Sn1 Zr2 (P4/nmm, no. 129), on the lattice of Zr2Ge
functional: TM
density of states within about 0.2 eV of the Fermi level: 0.601 states/eV per atom

OsCl$_{4}$ (osmium(IV) chloride) (Cmmm, no. 65)
functional: rev-vdW-DF2
net magnetic moment: 0.00 μB/atom

Sc2 Se1 Si1 (R$\bar{3}$m, no. 166)
functional: PBEsol
volume: 19.8 Å³/atom

C$_{11}$H$_{7}$N (P2$_{1}$, no. 4), at 3 GPa
functional: N12-SX
computed smallest direct gap: 3.333 eV

Ba3 O8 Pb5 (I4mm, no. 107)
functional: PBEsol
formation energy: -1.69 eV/atom

Fe2 Mn1 Ni1 (P4/mmm, no. 123), +1.6% biaxial strain in the (001) plane, other dimensions held
functional: PBEsol+DMFT
computed band gap: 0.00 eV

Cr1 Ge1 Ni1 (P6$_{3}$/mmc, no. 194)
functional: PET-OMat-S (machine-learned potential)
remark: not the ground state
bulk modulus: 114 GPa

P1 Se1 V1 (Immm, no. 71), +2.25% biaxial strain in the (001) plane
functional: PBEsol+DMFT
largest lasting moment of a d shell in the paramagnet: 0.500 μB
largest instantaneous moment of a d shell: 1.882 μB
mass enhancement of the quasiparticles: 1.454

Ge3 Pt1 Sr1 (I4mm, no. 107), -4.5% biaxial strain in the (001) plane
functional: rSCAN
density of states within about 0.2 eV of the Fermi level: 0.244 states/eV per atom

C8 Co1 Fe1 Mg6 (P$\bar{1}$, no. 2)
functional: PBEsol
density: 3.238 g/cm³
mean distance to the nearest neighbour: 1.721 Å
lattice constant a: 5.562 Å
lattice constant b: 5.562 Å
lattice constant c: 6.838 Å
mean distance from the Mg site to its first shell of neighbours: 2.607 Å

Rb3KCa2Pb2 (Pm), +1.5% biaxial strain in the (100) plane
functional: PBEsol
volume: 50.2 Å³/atom

C14H24Ge2 (C2/m)
functional: HSE06+D3
volume: 10.0 Å³/atom

massicot (lead monoxide), at 4 GPa
functional: LDA
remark: doubtful
hole mass (harmonic mean over directions): 1.826 m_e

AgBC$_{4}$N$_{4}$ (silver tetracyanoborate) (P$\bar{4}$3m, no. 215), -1.6% biaxial strain in the (001) plane
functional: HSE12
onset of strong absorption (10 per μm): 6.566 eV
reflectance at 589 nm: 4.887 %
refractive index at 589 nm: 1.568
extinction coefficient at 589 nm: 0.000
refractive index at 193 nm: 2.090
extinction coefficient at 193 nm: 0.008

B1 Fe1 Ni2 (Pnma, no. 62), +1.5% biaxial strain in the (001) plane, other dimensions held
functional: SevenNet-0 (machine-learned potential)
energy relative to the unstrained cell: 5.120 meV/atom
mean in-plane stress, positive in tension: 5.498 GPa

Hf2PtS2Se4 (Cm), -2% uniaxial strain along [001]
functional: GW (G₀W₀@PBEsol)
computed band gap: 1.45 eV

CdB$_{2}$O$_{4}$ (cadmium metaborate) (I4/m, no. 87), -3.6% uniaxial strain along [001]
functional: LDA
hole mass (harmonic mean over directions): 1.415 m_e
energy relative to the unstrained cell: 17.14 meV/atom
uniaxial stress, positive in tension: -16.22 GPa

Ta6W5Ru (Immm)
functional: r²SCAN
formation energy: -0.19 eV/atom

Bi4 Hf1 Pt4 Zr2 (C2, no. 5)
functional: MACE-MPA-0+D3(BJ) (machine-learned potential)
energy relative to the I-42m order: 7.805 meV/atom

As1 B1 Ba1 Ir2 (I4mm, no. 107), +1.8% shear strain between [110] and [001]
functional: r2SCAN+rVV10
density of states within about 0.2 eV of the Fermi level: 0.273 states/eV per atom

Au4 Ti1 (I4/m, no. 87), -2% biaxial strain in the (001) plane
functional: r²SCAN
strain normal to the (001) plane: 3.256 %

Mg3 Se4 Te2 Zn3 (P3m1, no. 156)
functional: r²SCAN
lattice constant a: 4.217 Å
lattice constant c: 20.65 Å
density: 4.386 g/cm³
mean distance to the nearest neighbour: 2.523 Å

Ag2 Be1 Sn1 Te4 (Ama2, no. 40)
functional: r2SCANh
computed band gap: 0.55 eV

O1 Ti6 (P$\bar{3}$1m, no. 162), -1.2% biaxial strain in the (11-20) plane
functional: r²SCAN
density of states within about 0.2 eV of the Fermi level: 0.675 states/eV per atom
energy relative to the unstrained cell: 3.393 meV/atom
mean in-plane stress, positive in tension: -3.093 GPa

Hf2 Mn2 Si4 V1 Zr1 (Cm, no. 8), +2.4% uniaxial strain along [010]
functional: r²SCAN
remark: doubtful: the average over energy may be far from the value at the Fermi level itself, and can even change the other way
density of states within about 0.2 eV of the Fermi level: 0.626 states/eV per atom

Al5 Co2 Ta1 (I4/mmm, no. 139)
functional: PBEsol
elastic constant C33: 256.7 GPa
elastic constant C44: 116.2 GPa
Poisson's ratio (Hill average): 0.217
longitudinal speed of sound in a polycrystal: 6.724 km/s
transverse speed of sound in a polycrystal: 4.040 km/s
elastic Debye temperature: 559.3 K

Br3 In2 Na1 (C2/c, no. 15), C2 order with 56% unlike pairs
functional: PBEsol
remark: doubtful: it relaxed to a cell whose proportions differ from the given one's by over 8%
computed band gap: 1.47 eV

Bi1 O6 Sb1 Zn2 (R$\bar{3}$, no. 148)
functional: PBEsol
hole mass (harmonic mean over directions): 1.296 m_e
median energy of the optical transitions: 6.275 eV

Ti4PbSiN2 (P-6m2)
functional: r2SCAN+SOC
volume: 13.7 Å³/atom

Ag3 As1 S3 Te1 (R3m, no. 160)
functional: PET-MAD-S 1.6 (machine-learned potential)
remark: doubtful: it relaxed to a cell whose proportions differ from the given one's by over 8%
shear modulus (Hill average): 3.76 GPa
Young's modulus (Hill average): 10.18 GPa
elastic constant C11: 36.90 GPa
elastic constant C12: 17.11 GPa
elastic constant C13: 8.99 GPa
elastic constant C33: 6.67 GPa

MoPt2Cu (I4/mmm)
functional: r2SCAN-L
computed band gap: 0.00 eV

Al1 Mg2 (Pnma, no. 62)
functional: OFR2
formation energy: 0.04 eV/atom